{"formula": "TiHg2O4", "sg": "I4/mmm", "xc": "WC", "remark": "doubtful: it includes the strain energy of another functional's geometry", "formation energy [eV per atom]": -1.52}
{"formula": "PbRuSr2O6", "sg": "I4/m", "xc": "LDA", "formation energy [eV per atom]": -2.11}
{"formula": "WTi4C2N3", "sg": "R3m", "xc": "GGA-PBEsol", "formation energy [eV per atom]": -1.28}
{"formula": "V2OTeI2", "sg": "Pmm2", "xc": "GGA-PBEsol", "remark": "doubtful: it includes the strain energy of another functional's geometry", "formation energy [eV per atom]": -0.93}